DFT results

magnesium zinc oxide (Mg3ZnO4) (P4/mmm), (110)-oriented surface, 10.6 Å film by DFT (LDA) -> ionization energy 5.12 eV
TiGeO4 (Cmmm), (100)-oriented surface, 9.6 Å film by DFT-PBE -> ionization energy 7.45 eV
beta-RuP4 (P-1), (001)-oriented surface, 11.7 Å film by DFT-PBEsol -> ionization energy 5.01 eV
beta-GaAlO3 (C2/m), (100)-oriented surface, 17.7 Å film by WC -> ionization energy 7.03 eV
SnGeSb4Te8 (Cm), freestanding sheet, 1 layer by DFT (LDA) (remark: doubtful) -> ionization energy 5.21 eV
gallium aluminum arsenide (GaAl2As3) (I-4m2), (100)-oriented surface, 4.0 Å film by DFT-HSE06 -> ionization energy 5.96 eV
tetragonal ZrO2, (100)-oriented surface, 5.4 Å film by PW91 -> ionization energy 4.62 eV
SnHfS3 (Pnma), (010) surface, 5.5 Å film by DFT (LDA) -> ionization energy 5.91 eV
Ruddlesden–Popper Cs2CdCl4 (I4/mmm), (100) surface, 13.4 Å film by PW91 -> ionization energy 6.04 eV
Ga3NAs2 (Imm2), (100) surface, 7.5 Å film by PW91 -> ionization energy 5.18 eV
1T-SnSe2 (P-3m1), freestanding sheet, 5 layers by PBE+D3(BJ) -> ionization energy 5.82 eV
HfSn3Se8 (P2/m), sheet, 1 layer by PBE+D3(BJ) -> ionization energy 5.79 eV
GeSiN2O (Cc), (010)-oriented surface, 5.6 Å film by PBE+D3(BJ) -> ionization energy 6.39 eV
In2CO (R3m), (11-20)-oriented surface, 5.5 Å film by DFT-r2SCAN -> ionization energy 4.81 eV
MoSeTe (P63mc), sheet, 1 layer by rev-vdW-DF2 (remark: doubtful) -> ionization energy 5.72 eV
SiO2 (Pna21), (010) surface, 7.1 Å film by HSE06@PBE -> ionization energy 9.45 eV; vs measured: SiO2 (amorphous): ionisation energy = 9.4 eV
GeSi3 (Imm2), (010)-oriented surface, 19.2 Å film, hydrogen-capped by rev-vdW-DF2 -> ionization energy 4.51 eV
lead zirconium titanium oxide (Pb2ZrTiO6) (Amm2), (010)-oriented surface, 12.0 Å film by DFT-r2SCAN -> ionization energy 5.68 eV
potassium selenide (K2Se3) (Cmc21), (110)-oriented surface, 6.0 Å film by DFT-PBE -> ionization energy 4.18 eV
zhangpeishanite (BaFCl), (100)-oriented surface, 11.1 Å film by HSE06@PBE -> ionization energy 7.14 eV
indium selenide (InSe) (R3m), freestanding sheet, 3 layers by PBE+D4 -> ionization energy 5.56 eV
aluminum nitride (AlN), (110)-oriented slab, about 11 Å thick, with Ga for the outermost Al by PW91 -> ionization energy 6.02 eV
barium silver arsenide (BaAgAs) (P63/mmc), (11-20)-oriented surface, 11.4 Å film by HSE06+D3(BJ) -> ionization energy 3.76 eV
wurtzite ZnS (P63mc), (11-20) surface, 7.6 Å film by DFT-PBE -> ionization energy 6.18 eV; vs measured: ZnS (phase not stated): ionisation energy = 7.5 eV (photothreshold)
Sn4PbS3Te2 (R3m), (11-20)-oriented surface, 6.5 Å film by PW91 -> ionization energy 4.37 eV
TiSSe, freestanding sheet by DFT-HSE06 -> ionization energy 6.71 eV
Sb2S3 (R-3m), freestanding sheet, 3 layers by r2SCAN+rVV10 -> ionization energy 5.61 eV
monoclinic HfO2, (001)-oriented surface, 10.3 Å film by DFT-PBEsol -> ionization energy 7.12 eV
chalcopyrite CdSnP2 (I-42d), (110)-oriented surface, 4.2 Å film by optB88-vdW -> ionization energy 5.63 eV
zinc-blende CdS (F-43m), (110) surface, 10.3 Å film by DFT-PBEsol -> ionization energy 5.95 eV; vs measured: CdS (phase not stated): ionisation energy = 6.7 eV (single crystal, (110) face, 1x1 surface)
CuInSSe (R3m), (11-20)-oriented surface, 4.0 Å film by RPBE -> ionization energy 5.11 eV
wurtzite InSb (P63mc), (11-20) surface, 9.4 Å film by DFT (LDA) -> ionization energy 4.86 eV; vs measured: InSb (F-43m): ionisation energy = 4.77 eV (photothreshold)